Calculated properties

1. PrSmS3 (Pnma): r2SCAN+rVV10 shear modulus μ 42 GPa, Young's modulus of elasticity 108 GPa
2. DyZrSn (P4/nmm): DFT (r2SCAN) shear modulus μ 37 GPa, Young's modulus of elasticity 97 GPa
3. orthorhombic CaZrO3: DFT (r2SCAN) shear modulus μ 94 GPa, Young's modulus of elasticity 236 GPa; vs observed: Young's modulus = 180 GPa (ceramic)
4. La6ZnSi2 (P-62m): DFT (r2SCAN) shear modulus μ 20 GPa, Young's modulus of elasticity 53 GPa
5. Cr5B3 (I4/mcm): DFT (r2SCAN) shear modulus μ 216 GPa, Young's modulus of elasticity 527 GPa
6. LiCa4B3N6 (Im-3m): DFT (r2SCAN) shear modulus μ 53 GPa, Young's modulus of elasticity 132 GPa
7. Sc6CoSb2 (P-62m): r2SCAN+rVV10 shear modulus μ 48 GPa, Young's modulus of elasticity 119 GPa
8. TlInS2-III: r2SCAN+rVV10 shear modulus μ 27 GPa, Young's modulus of elasticity 70 GPa
9. GeSeS (I2_12_12_1): DFT (r2SCAN) shear modulus μ 15 GPa, Young's modulus of elasticity 36 GPa
10. BaCu2GeSe4 (P3121): r2SCAN+rVV10 shear modulus μ 27 GPa, Young's modulus of elasticity 70 GPa
11. Ba3Zn4 (Cmcm): DFT (r2SCAN) shear modulus μ 7 GPa, Young's modulus of elasticity 19 GPa
12. Ti3GeO8 (Immm): r2SCAN+rVV10 shear modulus μ 124 GPa, Young's modulus of elasticity 318 GPa